Computed values

| formula | system | theory | remark | initial-state O 1s core-level binding energy shift relative to the O average in the defect-free film [eV] | initial-state O 1s core-level shift (CLS) from the same atom's binding energy in the pristine structure [eV] |
|---|---|---|---|---|---|
| amorphous InGaZnO4 of low density (5.53 g/cm³) | O atom (bonded to 4 In; 2.91 Å from the defect) at an O vacancy (charge +2; the missing O was bonded to 2 In and 2 Zn; nearest metals In at 2.0 Å, Zn at 2.5 Å, In at 2.6 Å, Zn at 3.1 Å and Zn at 3.3 Å) | r²SCAN | not checked against measurements; a learned potential made the glass; includes a lasting rearrangement of the glass; without the cell's charged background, about 0.2 eV higher per unit of positive charge; with the core hole its sign may differ | -0.16 | 0.29 |